DFT results

1. the reaction AlI3* → AlI2* + I* on Al/Ir-terminated IrAl(110): r2SCAN+rVV10//rev-vdW-DF2 (remark: the same calculation in rev-vdW-DF2 missed its lab check; it probably has a faster way to split) forward activation barrier from the adsorbed reactant 0.01 eV, ETS − E(gas-phase reactant) -3.59 eV
2. reaction cyclo[C(C(C)(CH2))CCC(CH2)CHCH]* → cyclo[C(CC)CCC(CH2)CHCH]* + CH2* on Ru(10-15): RPBE//rev-vdW-DF2 forward activation barrier from the adsorbed reactant 1.41 eV
3. MoO(OH)I2* → MoO2I2* + H* on Mo(110): RPBE//rev-vdW-DF2 forward activation barrier from the adsorbed reactant 0.55 eV
4. reaction Ni(CH3N(CH3)CHCH(CH3)O)(dmap)* → Ni(dmap)* + CH3N(CH3)CHCH(CH3)O* on Si-terminated NiSi2(111), dmap: 1-dimethylamino-2-propoxide: optB88-vdW//rev-vdW-DF2 (remark: the same calculation in rev-vdW-DF2 missed its lab check; an earlier saddle may be higher) forward activation barrier from the adsorbed reactant 0.06 eV
5. the reaction POF3* → PF3* + O* on Ir(111): rev-vdW-DF2 (remark: this method missed its lab check) forward activation barrier from the adsorbed reactant 0.02 eV, ETS − E(gas-phase reactant) -0.40 eV
6. formation of AlH* and Me-amd* from AlH(Me-amd)* on the Al3Sc(111) surface terminated by aluminum and scandium, Me-amd: N,N'-dimethylacetamidinate: rev-vdW-DF2 (remark: this method missed its lab check; DFT didn't follow the whole path) forward activation barrier from the adsorbed reactant 0.57 eV
7. reaction RhCp(CO)* → Rh(Cp)* + CO* on Rh(111): RPBE//rev-vdW-DF2 (remark: the top lies below the separated reactants or products) forward activation barrier from the adsorbed reactant -0.41 eV
8. reaction Ru(chd)(CO)3* → Ru(chd)(CO)2* + CO* on Ru/Si-terminated CsCl-type RuSi(110) precovered with 12.9 Si per nm², 1.7 nm² cell, chd: 1,3-cyclohexadiene: rev-vdW-DF2 (remark: this method missed its lab check on clean surfaces' barriers) forward activation barrier from the adsorbed reactant 0.89 eV, ETS − E(gas-phase reactant) 0.17 eV